When a nanosheet of HfTaSe₄ (in-plane strain ε_xx = ε_yy = -3%) is calculated with DFT-PBEsol, the electron work function is 4.85 eV. We ran DFT-PBEsol on a WMo₂(001) slab (Fmmm, No. 69) (6.7 Å thick) and found that its electron work function is 4.78 eV.